First-principles data

When the (101) surface of Ti5AlPb2 [I4/mcm] (6.9 Å film) is calculated with DFT (r2SCAN), the specific surface energy is 1.63 J m-2.
We ran PET-OMAD-S (machine-learned potential) on the (100) surface of Ta2NbWRu2 [Cmmm] (8.9 Å film) and found that its specific surface energy is 2.66 J m-2.
When the (001) surface of FeB4 [Pnnm] (7.5 Å film) is calculated with DFT (PBEsol), the specific surface energy is 2.87 J m-2.
We ran DFT (PBEsol) on a LaZn<sub>2</sub>In(001) slab [Pmma] (23.0 Å thick film) and found that its specific surface energy is 0.71 J m-2.